## CsBr (P63/mmc), started as wurtzite
r²SCAN results
total energy with respect to the CsCl structure type: 64.86 meV per atom

## NiAl (C2/m, #12)
RPA@r2SCAN results
total energy with respect to the CsCl structure type: 61.77 meV per atom